Calculated properties

| compound | symmetry | theory | shear modulus [GPa] | Young's modulus [GPa] |
|---|---|---|---|---|
| monoclinic Be3Cu2Ni4Si3 | P21 | r²SCAN | 87 | 226 |